harmonic transition-state theory on r2SCAN+rVV10//rev-vdW-DF2 run on SiHI₂* → SiI₂* + H* on the Si-terminated Mo₅Si₃(110) surface (remark: the same calculation in rev-vdW-DF2 missed its lab check on barriers) finished: 200 °C forward rate constant, log10(k/s⁻¹) = 6.2, 300 °C forward rate constant, log10(k/s⁻¹) = 7.5, 400 °C forward rate constant, log10(k/s⁻¹) = 8.4, log10 of the reverse rate constant in s⁻¹ at 300 °C, per site at unit coverages = 5.6
r2SCAN run on MoSi₂ (molybdenum disilicide) (I4/mmm), Y-for-Si substitution, chemical potentials bounded by the elemental phases or spontaneous vacancy formation, competing compounds not considered (remark: not checked against measurements; may not be converged with the cell's size) finished: Y impurity formation energy in the Mo-rich limit, referenced to bulk Y = 2.44 eV, Y impurity formation energy in the Si-rich limit, referenced to bulk Y = 3.14 eV